{"compound": "CdY2Ge2", "space_group": "P4/mbm", "method": "DFT-r2SCAN", "unscreened plasma energy of free electrons [eV]": 2.93, "least unscreened plasma energy over polarisations [eV]": 2.70, "lowest plasmon [eV]": 14.57, "sunlight absorbed by an opaque piece [%]": 51, "daylight through a 10 nm film [%]": 21, "width of hyperbolic range [eV]": 0.00}
{"compound": "Ca3HfZr2As6", "space_group": "C2/m", "method": "DFT-r2SCAN", "unscreened plasma energy of free electrons [eV]": 2.10, "least unscreened plasma energy over polarisations [eV]": 1.80, "lowest plasmon [eV]": 16.67, "sunlight absorbed by an opaque piece [%]": 58, "daylight through a 10 nm film [%]": 44, "width of hyperbolic range [eV]": 0.00}
{"compound": "BaMgAu2", "space_group": "Pnma", "method": "DFT-r2SCAN", "unscreened plasma energy of free electrons [eV]": 3.30, "least unscreened plasma energy over polarisations [eV]": 3.18, "lowest plasmon [eV]": 7.94, "plasmonic quality −ε1/ε2 at 633 nm": 0.75, "sunlight absorbed by an opaque piece [%]": 38, "daylight through a 10 nm film [%]": 41}
{"compound": "SnFe4Hf", "space_group": "F-43m", "method": "DFT-r2SCAN", "unscreened plasma energy of free electrons [eV]": 2.44, "lowest plasmon [eV]": 17.70, "plasmonic quality −ε1/ε2 at 633 nm": 0.05, "sunlight absorbed by an opaque piece [%]": 42, "daylight through a 10 nm film [%]": 19, "mean interband ε2 from 800 to 2500 nm": 40}
{"compound": "In4AuRhY2", "space_group": "Amm2", "method": "DFT-r2SCAN", "unscreened plasma energy of free electrons [eV]": 3.65, "least unscreened plasma energy over polarisations [eV]": 2.80, "lowest plasmon [eV]": 12.50, "plasmonic quality −ε1/ε2 at 633 nm": 0.08, "sunlight absorbed by an opaque piece [%]": 44, "daylight through a 10 nm film [%]": 25}
{"compound": "Hf2Pd4Cu3", "space_group": "C2/m", "method": "DFT-r2SCAN", "unscreened plasma energy of free electrons [eV]": 3.75, "least unscreened plasma energy over polarisations [eV]": 3.17, "sunlight absorbed by an opaque piece [%]": 46, "daylight through a 10 nm film [%]": 23, "width of hyperbolic range [eV]": 0.00, "mean interband ε2 from 800 to 2500 nm": 26}
{"compound": "La8As4PSe3", "space_group": "R-3m", "method": "r2SCAN+rVV10", "unscreened plasma energy of free electrons [eV]": 3.84, "lowest plasmon [eV]": 1.28, "width of clear window above plasmon [eV]": 0.44, "sunlight absorbed by an opaque piece [%]": 63, "daylight through a 10 nm film [%]": 56, "width of hyperbolic range [eV]": 0.00}
{"compound": "Cu2PdLa2", "space_group": "C2/m", "method": "DFT-r2SCAN", "unscreened plasma energy of free electrons [eV]": 2.88, "least unscreened plasma energy over polarisations [eV]": 2.47, "lowest plasmon [eV]": 10.68, "plasmonic quality −ε1/ε2 at 633 nm": 0.56, "sunlight absorbed by an opaque piece [%]": 40, "daylight through a 10 nm film [%]": 39}
{"compound": "Ba2Pt4AgGe3", "space_group": "P-4m2", "method": "DFT-r2SCAN", "unscreened plasma energy of free electrons [eV]": 4.14, "least unscreened plasma energy over polarisations [eV]": 3.04, "lowest plasmon [eV]": 12.22, "plasmonic quality −ε1/ε2 at 633 nm": 0.12, "sunlight absorbed by an opaque piece [%]": 43, "daylight through a 10 nm film [%]": 33}
{"compound": "Zn6Sc2Ca", "space_group": "P6/mmm", "method": "DFT-r2SCAN", "unscreened plasma energy of free electrons [eV]": 4.52, "least unscreened plasma energy over polarisations [eV]": 3.17, "lowest plasmon [eV]": 13.29, "plasmonic quality −ε1/ε2 at 633 nm": 0.67, "sunlight absorbed by an opaque piece [%]": 36, "daylight through a 10 nm film [%]": 41}
{"compound": "SrPt2Zn2", "space_group": "P4/nmm", "method": "DFT-r2SCAN", "unscreened plasma energy of free electrons [eV]": 4.07, "least unscreened plasma energy over polarisations [eV]": 3.03, "lowest plasmon [eV]": 10.95, "plasmonic quality −ε1/ε2 at 633 nm": 0.42, "sunlight absorbed by an opaque piece [%]": 38, "daylight through a 10 nm film [%]": 28}
{"compound": "Ti2HfP", "space_group": "Cmcm", "method": "DFT-r2SCAN", "unscreened plasma energy of free electrons [eV]": 2.86, "least unscreened plasma energy over polarisations [eV]": 2.26, "lowest plasmon [eV]": 19.33, "sunlight absorbed by an opaque piece [%]": 46, "daylight through a 10 nm film [%]": 27, "width of hyperbolic range [eV]": 0.00}